Computed values

We ran DFT-r2SCAN on ordered Cd0.6Zn0.4S0.8Te0.2 (R3m, #160) and found that its lowest zone-centre optic mode frequency (negative when imaginary) is 28.20 cm^-1, its isotropic average of the lattice thermal conductivity tensor at 300 K is 6.563 W/m-K, its lattice thermal conductivity perpendicular to the c axis at 300 K is 7.660 W/m-K and its average lattice thermal conductivity of the isotopically pure crystal at 300 K is 6.755 W/m-K.
We ran MACE-MPA-0 (machine-learned potential) on InGa6P7 (R3m) (+2% biaxial strain in the (0001) plane, other dimensions held) and found that its lowest zone-centre optic mode frequency (negative when imaginary) is 40.65 cm^-1.
When Sn2As2Te5 (P-3m1, #164) (ε_biax = +1% in the (0001) plane) is calculated with DFT (LDA), the energy relative to the unstrained structure is 1.482 meV/atom and the mean biaxial stress (tension positive) is 0.826 GPa.
We ran SCAN on ordered Ga0.5Al0.5As0.5Sb0.5 (P3m1, #156) (remark: doubtful: it includes the strain energy of another functional's geometry) and found that its formation energy is -0.29 eV per atom.